Calculated properties

* Mo1 Te4 Ti1 in P-6m2, biaxially strained by +1.5% in the (0001) plane: rev-vdW-DF2 lattice parameter a 3.691 Å, c 13.66 Å, crystallographic density Dx 6.738 g/cm³, average distance from each atom to its closest neighbor 2.773 Å, shortest bond length from Mo to its first coordination sphere 2.766 Å, largest Mo–ligand distance in the first coordination shell 2.766 Å
* Eu3In2O5F2 in I4/mmm: GGA-PBEsol average volume per atom 15.4 Å3/atom